DFT results

## HCOOH(ads) on CH2CHCH2-precovered Ru(0001) with a CH2CHCH2 areal density of 2.9 × 10^14 cm⁻², 1.02 nm² cell
RPBE//rev-vdW-DF2 results
remark: the same calculation in rev-vdW-DF2 missed its lab check on clean surfaces
surface binding energy of the adsorbate, Eb (negative if bound): 0.04 eV
change in adsorption energy relative to the clean surface (positive = weaker binding): 0.23 eV

## amorphous phase of In-Ga-Zn-O with 3:1:1 cation stoichiometry, O atom (bonded to 3 In and 1 Zn; 2.92 Å from the defect) at interstitial H (charge -1; as H on metal; nearest metals In at 1.9 Å, In at 2.2 Å, Ga at 2.8 Å, Zn at 2.9 Å and In at 2.9 Å)
DFT (r2SCAN) results
remark: such values missed their lab check; a learned potential made the glass; usually not the lowest form at this charge
¹⁷O NMR quadrupolar coupling parameter C_Q: -2.20 MHz
ηQ: 0.43

## bilayer heterojunction with a SnSe2 top layer and a polar CuBiP2Se6 bottom layer, √3×√3 on 1×1 cells, rotated by 30°, the polar layer strained to fit, as the polar layer's dipole switches from away from SnSe2 to toward it
r2SCAN+rVV10 results
remark: not checked against measurements
total-energy change per area, ΔE_tot/A: -0.67 meV Å⁻²
ESP step change (top-side vacuum minus bottom-side vacuum): 0.532 V
VBO change (SnSe2 edge minus polar-layer edge): -0.240 eV
shift in mean atomic-site electrostatic potential of SnSe2 with respect to that of the polar layer: 0.254 V

## crystalline CoO (space group Fm-3m), etch reaction CoO(s) + 2 HCl(g) + PMe3(g) → CoCl2(PMe3)(g) + H2O(g)
rev-vdW-DF2//r2SCAN+rVV10 results
remark: only r2SCAN+rVV10 has a lab check's verdict; another spin state is close in energy
energy change of the overall reaction per etched atom: -1.01 eV

## cubic ZrC (zirconium carbide) (space group Fm-3m), vacancy-mediated indium diffusion, on C's site, paired with a vacancy of C
DFT (r2SCAN) results
remark: not checked against measurements; activation energies built on it missed their lab check
activation energy for migration in three dimensions: 3.39 eV
highest saddle-point energy for solute jumps, relative to the most stable solute–vacancy pair: 1.86 eV

## hydrolytic cleavage of the Si-C linkage of Si(OH)3-C2H5 by H3O⁺(aq) (cluster model, low-k film as deposited or plasma-treated), 3 further explicit waters, etchant at 1 mol/L, dissociative path
r2SCAN-D4/SMD//B3LYP-D4 results
remark: this method missed its lab check; the change with temperature is unreliable; probably too high, as the hydronium must stay beside the bond
log10 of the Eyring rate constant per bond (s⁻¹) at 80 °C and 1 M etchant: -11.3
log10 of the Eyring rate constant per bond (s⁻¹) at 160 °C and 1 M etchant: -8.7

## Ga2O3 (amorphous), O atom (of a hydroxyl; neighbours Ga at 1.89 Å (which has 4 O), Ga at 1.92 Å (4 O); H at 0.973 Å; 0.97 Å from the defect) at interstitial H (charge +1; as a hydroxyl; nearest metals Ga at 2.4 Å, Ga at 2.5 Å, Ga at 2.7 Å, Ga at 3.0 Å and Ga at 3.5 Å), 1 eV broadening, energy scale calibrated to ZnO's measured peak
r2SCAN with half a core hole results
remark: such values missed their lab check; a learned potential made the glass; includes a lasting rearrangement of the glass
rising-edge energy at 0.25 Mb in the O K-edge absorption spectrum: 535.21 eV
centroid energy of the O K-edge absorption spectrum between 528 and 548 eV: 540.45 eV
location of the 1st of 2 maxima in the O K-edge absorption cross-section: 537.8 eV
energy position of oxygen K-edge XANES peak 2 of 2: 540.5 eV

## second transition state in the aqueous cleavage of the Si-N bond of SiCl(OH)2-NHSiH3 (a cluster model of nitride with leftover Cl) by two HF, 3 further explicit waters, etchant at 1 mol/L, its parts already together, associative path; at this point: H transfer
B3LYP-D4/C-PCM results
r(Si–N_leaving): 1.791 Å
unsigned wavenumber of the imaginary mode: 952 cm-1

## gas-phase abstraction Rh(MeCp)(chd) + OH → Rh(cyclo[CH2CHCHCHCHCH])(MeCp) + H2O, chd: 1,3-cyclohexadiene
transition-state theory with Eckart tunneling on r2SCAN-D4//ωB97X-D3(BJ) results
remark: not checked against measurements; in ωB97M-V at 300 °C it's limited by collisions, so only an upper bound; part of the path wasn't followed, so the barrier may be higher; overstated, as the saddle lies below the reactants
log10 of the high-pressure-limit rate constant (cm³ molecule⁻¹ s⁻¹) at 100 °C: -9.3
log10 of the high-pressure-limit rate constant (cm³ molecule⁻¹ s⁻¹) at 200 °C: -9.2
log10 of the high-pressure-limit rate constant (cm³ molecule⁻¹ s⁻¹) at 300 °C: -9.2
log10 of the high-pressure-limit rate constant (cm³ molecule⁻¹ s⁻¹) at 400 °C: -9.1

## AlN (P63mc) with C on 1.39% of the Al sites (6.7×10²⁰ cm⁻³), periodic array of neutral dopants, at the undoped r2SCAN lattice, site symmetry m, no spin-orbit coupling
DFT (r2SCAN) results
remark: not checked against measurements; another form is close in energy, and other methods may prefer it
VBM shift upon doping, with host-core alignment: 0.028 eV
unfolded weight at the valence band edge Ev: 86 %
fraction of the valence band edge state on carbon: 0.0 %
VB edge exchange splitting (minority spin minus majority spin): 0.001 eV

## hexagonal BeO (beryllium oxide) (space group P63mc), decohesion between adjacent (0001) planes, wurtzite structure, cut between atomic planes 1.65 Å apart, with Be outermost on one side and O on the other
r2SCAN+rVV10 on r2SCAN geometries results
remark: not checked against measurements
ideal cleavage strength (rigid separation, estimated at the opening where the r2SCAN stress peaks): 58.9 GPa

## cubic yttria (space group Ia-3), hafnium-hydrogen pair (Hf_{Y}–H_{i}), charge +1, spin 1/2, on the Y site with 6 O at a mean 2.28 Å, about C1 symmetry, nucleus: O with 4 Y at 2.26 to 2.33 Å and 1 H at 2.48 Å, 2.48 Å from the atom with the most spin
hybrid DFT (HSE06) results
remark: this charge is never the stable one
¹⁷O HFC principal value Aii (lowest in magnitude): -4.48 MHz
¹⁷O HFC principal value Aii (second largest in magnitude): -4.59 MHz
¹⁷O HFC principal value Aii (greatest in magnitude): -32.9 MHz
core contribution to the ¹⁷O Fermi contact term: 7.89 MHz

## pristine Mo(110), surface Mo atom (bonded to 10 Mo, and to N of the adsorbate; 0.1 Å above the adsorbate-free surface's top heavy atom) beside intact adsorbed HNEt2, coverage 0.89 per nm²
r2SCAN ΔSCF on r2SCAN+rVV10 geometries results
remark: its lab check passed, but had no case like this
Mo 3d5/2 binding energy (referenced to the Fermi level, calibrated to one measured line): 227.83 eV
XPS chemical shift of Mo 3d5/2 from the substrate component: -0.06 eV
initial-state contribution to the Mo 3d5/2 core-level shift relative to the substrate peak: 0.09 eV
ΔBE_final(Mo 3d5/2) vs. substrate peak: -0.15 eV

## reaction [Pt(C2H3N3)(H2O)3]²⁺ ⇌ [Pt(C2H3N3)(OH)(H2O)2]⁺ + H⁺ in aqueous solution, ligand, in any protonation state: 1,2,4-triazole
ωB97M-V/C-PCM//B3LYP-D4 with no outer waters and a literature proton hydration energy results
remark: the same calculation in ωB97M-V/SMD missed its lab check
pK_a at 25 °C: -4.8

## cubic RuAl (ruthenium aluminide) (space group Pm-3m), bismuth dopant on a ruthenium site
DFT (r2SCAN) results
remark: not checked against measurements; may not be converged with the cell's size
defect formation energy of dissolved Bi, chemical potentials fixed by bulk Bi and bulk Ru: 2.66 eV

## clean 4H-SiC (11-20), Cl atom (bonded to Si of the surface) of reacted BCl3 (split into BCl2 (on C and Si) and Cl (on Si)), coverage 0.93 per nm²
HSE06 ΔSCF on r2SCAN+rVV10 geometries results
remark: not checked against measurements; other products may be lower
Cl 2p3/2 XPS chemical shift referenced to the Cl atom bonded to B in the free BCl3 molecule: -2.75 eV